- C5H3Br2N in Pnma: HSE06 computed energy band gap 4.52 eV
- Cs2LiSrCl5 in Cmc2_1, no. 36: HSE06 computed energy band gap 6.36 eV
- Zr5NiSb9 in P4/n, no. 85: r2SCAN computed energy band gap 0.00 eV
- MgNiMnF6 in P-31c, no. 163: HSE06 computed energy band gap 5.44 eV
- Nd5As2O10Cl in C2/m, no. 12: HSE06 (remark: 4f levels left out) computed energy band gap 4.47 eV
- BaHo2CuO5 in Pnma: HSE06 (remark: 4f levels left out) computed energy band gap 3.75 eV
- Sr2YFe2GaO7 in Cc: HSE06 computed energy band gap 2.25 eV
- AgIn2Bi in R3m, no. 160: HSE06 computed energy band gap 0.00 eV
- CsRb2PuI8 in P2/m, no. 10: r²SCAN+U computed energy band gap 0.00 eV
- Sm2Tl in Pmmn, no. 59: r2SCAN (remark: 4f levels left out) computed energy band gap 0.00 eV
- RbNaAl2Br8 in R-3, no. 148: HSE06 computed energy band gap 5.57 eV
- TlPu2F7 in Cmmm, no. 65: r2SCAN computed energy band gap 1.27 eV
- C8H7BrO in Cc, no. 9: HSE06 computed energy band gap 4.29 eV
- ordered TiSe0.5S1.5 in R-3m, no. 166: HSE06 computed energy band gap 0.18 eV
- Y6ZnSi2S14 in P3: HSE06 computed energy band gap 3.10 eV
- BaNiZn3 in Cmcm, no. 63: r2SCAN computed energy band gap 0.00 eV